formula, symmetry, system, functional, result
BaMnF6, R-3m, -, DFT-PBEsol, electron effective mass m* 4.27 m_e
hexagonal ZnS, -, "chromium at the zinc position, on 1 of 18 sublattice sites", DFT-r2SCAN, substitutional energy 1.16 eV